Formula; Symmetry; Case; Method; Remark; Result; lab value
stannite-type Cu2ZnGeS4; -; Bi_Ge, 1 in 4; DFT (r2SCAN); -; substitution energy 1.49 eV; -
Ta3VPt8Ni4; I222; -; MACE-MPA-0 (machine-learned potential); -; "shear modulus (Hill average) 102.3 GPa; Young's modulus (Hill average) 271.4 GPa; highest zone-centre vibration of the computed cell 203.5 cm⁻¹; energy of mixing from TaPt2Ni and VPt2Ni in the I-4m2 structure 10.33 meV/atom; Poisson's ratio (Hill average) 0.326; longitudinal speed of sound in a polycrystal 4.840 km/s"; -
VPd4Cu3; Pmma; Mo substituting for V, 1 in 4; DFT (r2SCAN); doubtful: the cells may be in different spin or electronic states, so their differences needn't come from the stated change; "density of states within about 0.4 eV of the Fermi level 0.621 states/eV per atom; net spin moment of the cell 5.373 μB"; -
MgHgS2; I-42d; -; DFT (r2SCAN); -; "lattice constant a 5.772 Å; lattice constant c 11.64 Å"; -
WTiV2O8; Cmmm; Fe substituting for V, 1 in 4; DFT-PBEsol; doubtful; "density of states within about 0.4 eV of the Fermi level 0.480 states/eV per atom; spin polarisation near the Fermi level 4.37 %; net spin moment of the cell 5.763 μB; largest spin moment on one atom 3.418 μB"; -
HfZr3N2; Amm2; (010) surface, 11.4 Å film; HSEsol; -; calculated band gap 0.00 eV; -
Fe2Rh3Cu; P-3m1; (10-10) slab, 3.6 Å film; DFT-PBEsol; -; "density of states within about 0.2 eV of the Fermi level 1.100 states/eV per atom; spin polarisation near the Fermi level 0.16 %"; -
Mg4ZnIn5; P-1; -; DFT (r2SCAN); -; "lattice constant a 5.412 Å; lattice constant b 6.309 Å; lattice constant c 7.178 Å; density 5.490 g/cm³; mean distance to the nearest neighbour 3.060 Å; shortest distance between two atoms 3.046 Å"; -
antifluorite K2ReBr6; Fm-3m; -; DFT (r2SCAN); not the ground state; bulk modulus 16 GPa; -
AgCd2GaO4; I-42m; (100) surface, 7.7 Å film; r2SCAN+D3(BJ); doubtful: it includes the strain energy of another functional's geometry; surface energy 1.40 J/m2; -
Y2Ir3Ga; R-3m; Ge_Ga, 1 in 4; hybrid DFT (HSE06); -; density of states within about 0.4 eV of the Fermi level 0.437 states/eV per atom; -
ZrPd3; I4/mmm; -; hybrid DFT (HSE06); -; density of states within about 0.4 eV of the Fermi level 0.284 states/eV per atom; -
Mg4In2N; I41/amd; (1 1 0) slab, 4.6 Å film; r2SCAN+rVV10; -; work function 3.78 eV; -
K2NaSbO4; I-4; -; DFT (LDA); -; electron effective mass 0.46 m_e; -
LiBa2AlS4; P21/m; (0 0 1) slab, 15.6 Å film; r2SCAN+D4; -; calculated band gap 2.86 eV; -
Al2AsSb; Pm; Al_i⁰, 24-atom cell, from the pure elements; mBEEF; -; formation energy 3.00 eV; -
InAu2Sb; Pm; V_Au⁰ (next to 2 Au, 4 In and 2 Sb), 32-atom cell, from the pure elements; DFT-PBEsol; -; formation energy 0.63 eV; -
Li2TaO3; C2/m; (0 1 0) slab, 4.4 Å film; SevenNet-0 (machine-learned potential); -; surface energy 1.73 J/m2; -
GeSe2; Fdd2; Re substituting for Ge (site 1 of 2), 1 in 12; DFT (r2SCAN); -; substitution energy 1.23 eV; -
La4MnOS6; P63mc; N_O, 1 in 4; PBEsol+DMFT; not the ground state; "largest lasting moment of a d shell in the paramagnet 4.683 μB; largest instantaneous moment of a d shell 4.720 μB"; -
Ti3Nb3Co7; R3m; Co_Ti⁰ (site 2 of 3), 52-atom cell; r2SCAN+rVV10; doubtful; "density of states within about 0.4 eV of the Fermi level 1.015 states/eV per atom; spin polarisation near the Fermi level -19.57 %; net spin moment of the cell 31.75 μB; largest spin moment on one atom 1.807 μB"; -
SrNiAl2; Cmcm; -; r2SCAN+rVV10; -; formation energy -0.44 eV/atom; -
Cs5KH4F2; C2/m; -; DFT (r2SCAN); -; volume 28.8 Å³/atom; -
cubic Y2O3; Ia-3; H_O, 1 in 24; hybrid DFT (HSE06); -; "calculated widest gap near the Fermi level 4.136 eV; calculated gap between filled and empty levels 1.403 eV; net spin moment of the cell 1 μB; largest spin moment on one atom 0.054 μB"; undoped Y2O3 (Ia-3): band gap 5.6 eV (approximate value)